Calculated properties

Formula; Symmetry; Case; Functional; Remark; Result
zinc-blende GeSi; F-43m; Zr on Si's site, ordered model, neutral, Zr relaxed off the site, 1e20 defects/cm³; PBEsol (partly with r²SCAN force constants) + T-matrix and Boltzmann transport; "the same calculation in r2SCAN missed its lab check; from a small supercell, whose images affect the defect strongly; the real, disordered material conducts heat much less well"; "reduction of the lattice thermal conductivity at 300 K 70 %; added thermal resistivity at 300 K 21 m K/kW"
the reaction Al(N(CH3)2)Cl2* → Al(N(CH3)2)Cl* + Cl* on Al-terminated Al3Ta(110); -; -; r²SCAN+rVV10//rev-vdW-DF2; this method puts whole depositions too far uphill; reaction energy (each species adsorbed separately) 0.58 eV
ZrO2; Pca21; interstitial Pt; DD-RSH-CAM; "the guest may have taken a host atom's site; this charge state isn't settled"; distance from the Pt atom to its nearest neighbour, O (charge -2) 2.31 Å
vacant O site near the boundary between non-crystalline SiO2 and non-crystalline InGaZnO4; -; 0.8 Å into the amorphous InGaZnO4 from interface 1, total charge +2, reaction: among the atoms of H in the O vacancy + H on a nearby anion, a step that breaks In-O, Zn-O, Zn-O, O-H and Si-H and forms Ga-O, In-O, Zn-O, O-H and Si-H; r²SCAN + transition-state theory with a kT/h prefactor; "one path at one site in one model; a more direct path may be much lower; more than one step, with one saddle converged; not checked against measurements"; "log10 of the zero-point-corrected reverse rate per second (at 125 °C) 2.3; log10 of the zero-point-corrected reverse rate per second (at 400 °C) 6.9"
a-Ga-Zn-O (cation ratio Ga:Zn = 2:1); -; random atom, no defects; r²SCAN ΔSCF; "not checked against measurements; a learned potential made the glass"; "core-level Zn 2p binding-energy shift (relative to its element's mean in the defect-free film, highest of 4 sites) 0.11 eV; scatter (1σ) of the core-level Zn 2p binding-energy shift (over 4 sites) 0.12 eV"
amorphous oxide with a metal composition of In:Ga:Zn = 1:1:2; -; Ga atom (bonded to 4 O at 1.82 to 1.90 Å), defect-free, melt-quenched sample 4; r²SCAN with semicore states; "such values missed their lab check; a learned potential made the glass"; quadrupole coupling C_Q of ⁷¹Ga 22.4 MHz
reaction Mo(CH3C(CH2)(CH3)N)((CH3)3CN)* → Mo((CH3)3CN)* + CH3C(CH2)(CH3)N* on Mo/N-terminated β-Mo2N(001); -; -; harmonic transition-state theory on r²SCAN+rVV10//rev-vdW-DF2; "the same calculation in rev-vdW-DF2 missed its lab check on barriers; the program warned about an electronic state"; "log10 of the forward rate constant in s⁻¹ (200 °C) -4.2; log10 of the forward rate constant in s⁻¹ (300 °C) -1.1; log10 of the forward rate constant in s⁻¹ (400 °C) 1.0; log10 of the backward rate constant in s⁻¹ (300 °C, per site at unit coverages) 10.3"
clean W(110); -; "MoCl5 adsorbed on a full inhibitor layer of bis(dimethylamino)dimethylsilane (bound by SiMe2(NMe2)2 → SiC4H12N* + C2H6N*; 1.3 per nm²), less one molecule per cell,, A = 1.48 nm² per cell"; rev-vdW-DF2//r²SCAN+rVV10; not checked against measurements; molecular adsorption energy (negative if bound) -6.08 eV
AsO2⁺ + F + 2e⁻ channel in electron ionization of gaseous AsO2F; -; -; PBE0-D3(BJ)//ωB97X-D3(BJ); not checked against measurements; thermochemical threshold energy at 0 K 14.42 eV
reaction (Cp)* → CHCHCHCHCH* on Rh(111) precovered with 4.0 CO per nm²; -; in-plane cell area 1.01 nm²; RPBE//rev-vdW-DF2; not checked against measurements; reaction energy (each species adsorbed separately) 0.60 eV
HfO2; Pca21; F on O's site, on the O site with 3 Hf neighbours at a mean 2.10 Å, net spin 0 μB at charge +1 and 1 μB at charge 0; DD-r²SCAN; "one charge is never the lowest (negative U); such values missed their lab check"; "relaxation energy (charge +1, from the geometry of charge 0) 1.36 eV; Huang Rhys factor (charge +1, from the geometry of charge 0) 37; effective phonon energy (charge +1, along the +1/0 configuration coordinate) 32 meV; effective phonon energy (charge 0, along the +1/0 configuration coordinate) 29 meV; emission width at 0 K (hole capture at charge 0) 0.58 eV"
β-Si3N4(0001) functionalized with NH2 at 6.0/nm² and NH at 6.0/nm²; -; "band of the Mo-C stretch of C bonded to Mo and O (the higher in wavenumber of 2 such; one mode per cell) at the reacting site after the step Mo(CO)6 → Mo(CO)5* + CO, in-plane cell area of 1.5 nm²"; PBEsol; "such values missed their lab check in r2SCAN+rVV10; the product may have lower forms"; harmonic wavenumber 485 cm-1
reaction of PtCl2(CO)2 with CH3OH to form Pt(CH3O)Cl(CO)2 and HCl in the gas phase; -; -; r²SCAN-D4 on a saddle from the learned potential OrbMol-v2; "not checked against measurements; DFT didn't confirm this saddle"; transition-state electronic energy relative to the separated reactants (singlet path, step 2 of 2) 72.3 kJ/mol
reaction [Si(C6H4O2)(OH)3]⁻(aq) ⇌ [SiO(C6H4O2)(OH)2]²⁻(aq) + H⁺(aq); -; ligand, in any protonation state: catecholate; DLPNO-CCSD(T)/CBS//B3LYP-D4 plus ωB97M-V/SMD solvation with no outer waters and a literature proton hydration energy; "the same calculation in ωB97M-V/SMD missed its lab check; the method's mean absolute error on like measurements is 4.4 log units"; pKa at 25 °C 22.4
the gas-phase dissociation CH2SiMe3 → SiMe3 + CH2; -; parent molecule: trimethylsilylmethyl radical; r²SCAN-D4//ωB97X-D3(BJ); not checked against measurements; bond dissociation energy at 0 K 4.14 eV
cubic aluminum antimonide; F-43m; Ge_Al at the (111) intrinsic stacking fault, charge state +1; r²SCAN (VASP); -; "Bader charge of Ge (on the site nearest the fault plane) 0.1 e; shortest Ge-Sb distance (on the site nearest the fault plane) 2.683 Å; displacement of Ge off its site (on the site nearest the fault plane) 0.01 Å; Bader charge of Ge (far from the fault) 0.1 e; shortest Ge-Sb distance (far from the fault) 2.684 Å; displacement of Ge off its site (far from the fault) 0.00 Å"
reaction of [GeF5]⁻ with H2O in water to give [GeF4(OH)]⁻ and HF; -; 1 M in pure H2O, no dissociation, no explicit solvent waters; ωB97M-V/C-PCM//B3LYP-D4; checked against only a few measurements; Gibbs energy of reaction at 25 °C 20.6 kJ/mol
(101) surface of α-cristobalite SiO2 with 4.9 Q³ silanols/nm²; -; band of the bend of OH bonded to Ru and Si (one mode per cell) at the reacting site after the step O-H* + RuCp2 → O-Ru(C5H5)* + CpH, in-plane cell area of 1.6 nm²; r²SCAN+rVV10; "such values missed their lab check in r2SCAN+rVV10; the product may have lower forms"; harmonic wavenumber 973 cm-1
reduced-density amorphous InGaZnO4 (ρ = 5.53 g cm⁻³); -; "Ga atom (neighbours O at 1.82, 1.84, 1.85 and 1.86 Å; nearest metal Zn at 2.72 Å), defect-free, melt-quenched sample 2"; LAK ΔSCF on r²SCAN geometries; "not checked against measurements; a learned potential made the glass"; core-level Ga 2p binding-energy shift (relative to its element's mean in the defect-free film) 0.02 eV
Al(CH3CH(CH2)CH3)2I adsorbed on Al-terminated θ-CuAl2(001); -; -; RPBE//rev-vdW-DF2; the same calculation in rev-vdW-DF2 missed its lab check; "adsorption energy (negative if bound) -0.23 eV; formation energy (against Al(s), CH4(g), HI(g) and H2(g)) 5.11 eV"
CH3F adsorbed on Al/Ir-terminated IrAl(110); -; -; r²SCAN+rVV10//rev-vdW-DF2; the same calculation in rev-vdW-DF2 missed its lab check; "adsorption energy (negative if bound) -0.37 eV; formation energy (against CH4(g), HF(g) and H2(g)) 0.83 eV"
amorphous oxide with a metal composition of In:Ga:Zn = 1:3:2; -; "O atom (neighbours Ga at 1.90 Å (which has 5 O), Ga at 1.94 Å (4 O), Zn at 2.18 Å (4 O), In at 2.25 Å (5 O); 1.91 Å from the defect) at an O vacancy (charge +2; the missing O was bonded to 3 Ga; nearest metals Ga at 1.9 Å, Ga at 1.9 Å, Ga at 2.4 Å, Zn at 2.7 Å and Zn at 3.1 Å)"; LAK on r²SCAN geometries; "such values missed their lab check; a learned potential made the glass"; "quadrupole coupling C_Q of ¹⁷O 2.53 MHz; field-gradient asymmetry η 0.58"
wurtzite aluminum nitride; P6_3mc; Ti_Al defect, uncharged, 1 unpaired spin per defect, 1×10^20 defects per cm³, mean over directions; HSE06 (partly with r²SCAN force constants) + T-matrix and Boltzmann transport; "the same calculation in r2SCAN missed its lab check; leaves out scattering by the defect's spin or reorientation"; "lattice thermal conductivity at 200 K 278 W/(m K); lattice thermal conductivity at 400 K 135 W/(m K); lattice thermal conductivity at 600 K 92.0 W/(m K)"
clean GaAs(110); -; "surface Ga atom (bonded to 3 As, and to Cl of the adsorbate; 0.2 Å below the adsorbate-free surface's top heavy atom) beside reacted SiH2Cl2 (split into ClH2Si (on As) and Cl (on Ga)), coverage = 0.74/nm2"; r²SCAN ΔSCF on r²SCAN+rVV10 geometries; "its lab check passed, but had no case like this; its calibration, in a metal, may not carry over; other products may be lower"; core-level Ga 2p3/2 binding energy (from the vacuum level of the adsorbate-free surface, calibrated to one measured line) 1121.98 eV